Simulation summary

Calculations on W2Mo2SSe7 (Pm) (+4.5% biaxial strain in the (001) plane) with HSE06@PBE yield a computed band gap of 0.87 eV.
With vdW-DF-C09, we obtain for PbCaTiSnO6 (F-43m) a computed band gap of 2.99 eV.
With rev-vdW-DF2, we obtain for HgGeS2 (P-6m2) a computed band gap of 0.00 eV.
With PBEsol0, we obtain for hafnium zirconium oxide (HfZr3O8) (P-4m2) a computed band gap of 6.48 eV.
With HSE06@PBE, we obtain for ZnSnP2 (Pmn21) a computed band gap of 1.27 eV. Experimentally, ZnSnP2 (chalcopyrite, I-42d) has a band gap of 1.66 eV (at Γ).
Calculations on rock-salt lithium chloride (Fm-3m) ((111) biaxial strain, ε = +1%) with HSE06 yield a computed band gap of 7.69 eV. When unstrained LiCl (rock-salt, Fm-3m) is measured, the band gap is 9.5 eV (approximate).
With GLLB-SC, we obtain for Sn2GeSeTe2 (P3m1) ((0001) biaxial strain, ε = -0.5%) a computed band gap of 0.36 eV.
Calculations on strontium ruthenium hafnium oxide (Sr2RuHfO6) (P4/mmm) with revPBE yield a computed band gap of 0.00 eV.
Calculations on gallium carbide (Ga4C) (P-43m) with r²SCAN yield a computed band gap of 0.00 eV.
Calculations on IrCo2Ni intermetallic (P3m1) (+1% [1-100] uniaxial strain, lateral dimensions fixed) with PBE yield a computed band gap of 0.00 eV.
With HSE06, we obtain for ScAlN2 (P4/mmm) a computed band gap of 1.82 eV.
With HSE06@PBE, we obtain for GeSi3O8 (C2/m) (-1% biaxial strain in the (100) plane) a computed band gap of 6.13 eV.
With GW (G0W0@PBE), we obtain for Li2ZrN2 (P-3m1) (+3% uniaxial strain along [11-20]) a computed band gap of 2.57 eV.
Calculations on YIn2N3 (P-3m1) with WC yield a computed band gap of 0.80 eV.
With vdW-DF-cx, we obtain for MgZn4S3Se2 (R3m) ((0001) biaxial strain, ε = -0.8%) a computed band gap of 1.75 eV.
Calculations on InGa4AlP6 (R3) (+1% biaxial strain in the (0001) plane) with HSE06@PBE yield a computed band gap of 1.92 eV.